Simulation summary

a-InGaZnO₄ obtained at a quenching rate of 3 K ps⁻¹, O atom (bonded to 2 In and 1 Zn; 3.33 Å from the defect) at an O vacancy (charge +2; the missing O was bonded to 2 In, 1 Ga and 1 Zn; nearest metals Zn at 2.3 Å, Ga at 2.3 Å, In at 2.4 Å, In at 2.4 Å and Zn at 3.7 Å) by r2SCAN meta-GGA (remark: such values missed their lab check; a learned potential made the glass) => nuclear quadrupole coupling constant C_Q of ¹⁷O 3.82 MHz, quadrupolar asymmetry 0.46
Ga-Zn-O in the amorphous phase (Ga:Zn at. ratio 5:1), O atom (bonded to 3 Ga at 1.83 to 1.95 Å), sample 6, generated by quenching, no defect introduced by r2SCAN with semicore states (remark: such values missed their lab check; a learned potential made the glass) => nuclear quadrupole coupling constant C_Q of ¹⁷O 5.42 MHz
amorphous In-Zn oxide (In:Zn = 1:5), O atom (bonded to 4 Zn; 3.22 Å from the defect) at interstitial H (charge +1; as a hydroxyl; nearest metals In at 2.5 Å, Zn at 2.5 Å, Zn at 2.6 Å, Zn at 2.8 Å and Zn at 2.8 Å) by HSE06 on r2SCAN geometries (remark: such values missed their lab check; a learned potential made the glass; includes a lasting rearrangement of the glass) => nuclear quadrupole coupling constant C_Q of ¹⁷O -1.01 MHz
amorphous In-Ga-Zn-O (In:Ga:Zn = 1:1:4), O atom (bonded to 2 In and 2 Zn; 3.58 Å from the defect) at an O vacancy (charge +2; the missing O was bonded to 2 In and 2 Zn; nearest metals Zn at 2.2 Å, Zn at 2.2 Å, Ga at 2.7 Å, In at 2.8 Å and In at 2.9 Å) by HSE06 on r2SCAN geometries (remark: such values missed their lab check; a learned potential made the glass) => nuclear quadrupole coupling constant C_Q of ¹⁷O 1.93 MHz
In-Ga-O in the amorphous phase (In:Ga at. ratio 1:5), O atom (bonded to 3 Ga; 2.53 Å from the defect) at an O vacancy holding two H (charge 0; as two H on metals; the missing O was bonded to 3 Ga; nearest metals Ga at 1.9 Å, Ga at 1.9 Å, Ga at 2.1 Å, Ga at 3.1 Å and Ga at 3.6 Å) by r2SCAN meta-GGA (remark: such values missed their lab check; a learned potential made the glass) => nuclear quadrupole coupling constant C_Q of ¹⁷O 5.13 MHz, quadrupolar asymmetry 0.78
amorphous In-Ga-Zn oxide (In:Ga:Zn = 2:3:1), O atom (bonded to 2 In, 1 Ga and 1 Zn; 2.45 Å from the defect) at an O vacancy with one H 2.6 Å away (charge -1; as H on metal; the missing O was bonded to 3 In; the metals nearest to the vacant site are In at 1.5 Å, In at 2.0 Å, In at 2.3 Å, Ga at 3.1 Å and Zn at 3.2 Å) by HSE06 on r2SCAN geometries (remark: such values missed their lab check; a learned potential made the glass; metals trap two of the electrons, and in HSE06 such forms are almost never as stable as charge +1) => nuclear quadrupole coupling constant C_Q of ¹⁷O 4.14 MHz
amorphous Ga-Zn oxide (Ga:Zn = 1:5), O atom (bonded to 1 Ga and 3 Zn; 2.82 Å from the defect) at an O vacancy holding one H (charge +1; as H on metal; the missing O was bonded to 2 Ga and 1 Zn; nearest metals Ga at 1.7 Å, Zn at 2.0 Å, Ga at 2.9 Å, Zn at 3.1 Å and Ga at 3.4 Å) by LAK on r2SCAN geometries (remark: such values missed their lab check; a learned potential made the glass) => nuclear quadrupole coupling constant C_Q of ¹⁷O -3.19 MHz
amorphous In-Ga-Zn-O (In:Ga:Zn = 5:1:3), O atom (bonded to 1 In and 3 Zn; 2.42 Å from the defect) at an O vacancy holding two H (charge 0; as two H on metals; the missing O was bonded to 2 In, 1 Ga and 1 Zn; nearest metals Zn at 2.1 Å, Ga at 2.1 Å, In at 2.2 Å, In at 2.3 Å and In at 3.4 Å) by HSE06 on r2SCAN geometries (remark: such values missed their lab check; a learned potential made the glass) => nuclear quadrupole coupling constant C_Q of ¹⁷O -1.72 MHz
In-Ga-O in the amorphous phase (In:Ga at. ratio 1:1), O atom (bonded to 1 In and 2 Ga; 2.86 Å from the defect) at interstitial H (charge -1; as a hydroxyl; nearest metals In at 2.4 Å, Ga at 2.6 Å, In at 2.8 Å, Ga at 3.1 Å and Ga at 3.3 Å) by HSE06 on r2SCAN geometries (remark: such values missed their lab check; a learned potential made the glass; metals trap two of the electrons, and in HSE06 such forms are almost never as stable as charge +1) => nuclear quadrupole coupling constant C_Q of ¹⁷O 3.99 MHz
amorphous In-Zn oxide (In:Zn = 2:1), O atom (bonded to 1 In and 3 Zn; 3.88 Å from the defect) at interstitial H (charge -1; as a hydroxyl; nearest metals Zn at 2.4 Å, Zn at 2.6 Å, In at 2.7 Å, In at 2.8 Å and In at 2.8 Å) by r2SCAN meta-GGA (remark: such values missed their lab check; a learned potential made the glass; it may ionize in a larger cell; metals trap two of the electrons, and in HSE06 such forms are almost never as stable as charge +1) => nuclear quadrupole coupling constant C_Q of ¹⁷O 1.23 MHz, quadrupolar asymmetry 0.14
amorphous In-Ga-Zn-O (In:Ga:Zn = 1:2:1), O atom (bonded to 2 Ga and 1 Zn; 2.82 Å from the defect) at an O vacancy holding one H (charge +1; as H on metal; the missing O was bonded to 1 In, 1 Ga and 1 Zn; nearest metals Ga at 1.8 Å, Zn at 2.3 Å, In at 2.6 Å, Ga at 3.2 Å and Zn at 3.3 Å) by HSE06 on r2SCAN geometries (remark: such values missed their lab check; a learned potential made the glass; the sign means little, as η is near 1) => nuclear quadrupole coupling constant C_Q of ¹⁷O -4.17 MHz
amorphous In-Ga-Zn-O (In:Ga:Zn = 10:1:1), O atom (bonded to 4 In at 2.25 to 2.40 Å), sample 6, generated by quenching, no defect introduced by r2SCAN with semicore states (remark: such values missed their lab check; a learned potential made the glass) => nuclear quadrupole coupling constant C_Q of ¹⁷O -3.08 MHz
In-Ga-O in the amorphous phase (In:Ga at. ratio 2:1), O atom (bonded to 4 In; 3.05 Å from the defect) at an O vacancy (charge +2; the missing O was bonded to 2 In and 1 Ga; nearest metals Ga at 2.0 Å, In at 2.3 Å, In at 2.6 Å, Ga at 2.9 Å and Ga at 3.7 Å) by LAK on r2SCAN geometries (remark: such values missed their lab check; a learned potential made the glass) => nuclear quadrupole coupling constant C_Q of ¹⁷O 1.85 MHz
amorphous In-Ga-Zn-O (In:Ga:Zn = 1:3:6), O atom (bonded to 1 In, 2 Ga and 1 Zn; 3.97 Å from the defect) at interstitial H (charge +1; as a hydroxyl; nearest metals Zn at 2.4 Å, Zn at 2.4 Å, Zn at 2.5 Å, In at 2.8 Å and Ga at 2.8 Å) by LAK on r2SCAN geometries (remark: such values missed their lab check; a learned potential made the glass; includes a lasting rearrangement of the glass) => nuclear quadrupole coupling constant C_Q of ¹⁷O -1.84 MHz
Ga-Zn-O in the amorphous phase (Ga:Zn at. ratio 1:2), O atom (bonded to 2 Ga and 1 Zn at 1.86 to 2.10 Å), sample 6, generated by quenching, no defect introduced by r2SCAN with semicore states (remark: such values missed their lab check; a learned potential made the glass) => nuclear quadrupole coupling constant C_Q of ¹⁷O 6.24 MHz
Ga-Zn-O in the amorphous phase (Ga:Zn at. ratio 1:1), O atom (bonded to 2 Ga and 1 Zn; 2.44 Å from the defect) at an O vacancy (charge +2; the missing O was bonded to 1 Ga and 3 Zn; nearest metals Ga at 2.1 Å, Zn at 2.2 Å, Zn at 2.3 Å, Zn at 2.4 Å and Zn at 3.7 Å) by HSE06 on r2SCAN geometries (remark: such values missed their lab check; a learned potential made the glass) => nuclear quadrupole coupling constant C_Q of ¹⁷O 4.83 MHz
amorphous In-Ga-Zn oxide (In:Ga:Zn = 3:2:1), O atom (bonded to 3 In and 2 Zn at 2.06 to 2.51 Å), defect-free, quenched sample 6 by LAK on r2SCAN geometries (remark: such values missed their lab check; a learned potential made the glass; the sign means little, as η is near 1) => nuclear quadrupole coupling constant C_Q of ¹⁷O -1.29 MHz
In-Zn-O in the amorphous phase (In:Zn at. ratio 1:2), O atom (bonded to 1 In and 3 Zn at 1.90 to 2.15 Å), sample 7, generated by quenching, no defect introduced by LAK on r2SCAN geometries (remark: such values missed their lab check; a learned potential made the glass) => nuclear quadrupole coupling constant C_Q of ¹⁷O -1.61 MHz
amorphous In-Zn oxide (In:Zn = 1:1), O atom (bonded to 3 In and 1 Zn at 1.95 to 2.53 Å), defect-free, quenched sample 7 by r2SCAN with semicore states (remark: such values missed their lab check; a learned potential made the glass) => nuclear quadrupole coupling constant C_Q of ¹⁷O -2.19 MHz
amorphous In-Ga-Zn-O (In:Ga:Zn = 3:1:1), O atom (bonded to 3 In and 1 Ga; 3.29 Å from the defect) at an O vacancy (charge +2; the missing O was bonded to 2 In and 1 Ga; nearest metals Ga at 2.1 Å, In at 2.2 Å, In at 2.3 Å, In at 3.2 Å and Zn at 3.3 Å) by LAK on r2SCAN geometries (remark: such values missed their lab check; a learned potential made the glass; includes a lasting rearrangement of the glass) => nuclear quadrupole coupling constant C_Q of ¹⁷O 2.62 MHz
amorphous Ga₂O₃, O atom (bonded to 3 Ga; 3.95 Å from the defect) (the higher in coupling of 2 such) at interstitial H (charge +1; as a hydroxyl; nearest metals Ga at 2.4 Å, Ga at 2.5 Å, Ga at 2.7 Å, Ga at 3.0 Å and Ga at 3.5 Å) by LAK on r2SCAN geometries (remark: such values missed their lab check; a learned potential made the glass; includes a lasting rearrangement of the glass) => nuclear quadrupole coupling constant C_Q of ¹⁷O 4.99 MHz
amorphous In-Ga-Zn-O (In:Ga:Zn = 5:1:6), O atom (bonded to 3 In and 1 Zn; 3.56 Å from the defect) at an O vacancy (charge +2; the missing O was bonded to 4 Zn; nearest metals Zn at 2.5 Å, Zn at 2.6 Å, Zn at 2.6 Å, Zn at 2.9 Å and Zn at 3.0 Å) by r2SCAN meta-GGA (remark: such values missed their lab check; a learned potential made the glass) => nuclear quadrupole coupling constant C_Q of ¹⁷O -1.57 MHz, quadrupolar asymmetry 0.21
In-Ga-O in the amorphous phase (In:Ga at. ratio 1:2), O atom (bonded to 1 In and 2 Ga; 3.14 Å from the defect) at an O vacancy holding one H (charge -1; as H on metal; the missing O was bonded to 1 In and 2 Ga; nearest metals Ga at 1.5 Å, In at 1.6 Å, Ga at 2.3 Å, Ga at 3.3 Å and In at 3.4 Å) by LAK on r2SCAN geometries (remark: such values missed their lab check; a learned potential made the glass; metals trap two of the electrons, and in HSE06 such forms are almost never as stable as charge +1) => nuclear quadrupole coupling constant C_Q of ¹⁷O 5.24 MHz
In-Zn-O in the amorphous phase (In:Zn at. ratio 1:3), O atom (bonded to 2 In and 2 Zn; 3.82 Å from the defect) at an O vacancy holding one H (charge -1; as H on metal; the missing O was bonded to 1 In and 3 Zn; nearest metals Zn at 1.5 Å, Zn at 1.9 Å, In at 2.2 Å, Zn at 2.7 Å and Zn at 2.9 Å) by HSE06 on r2SCAN geometries (remark: such values missed their lab check; a learned potential made the glass; it may ionize in a larger cell; metals trap two of the electrons, and in HSE06 such forms are almost never as stable as charge +1) => nuclear quadrupole coupling constant C_Q of ¹⁷O 1.60 MHz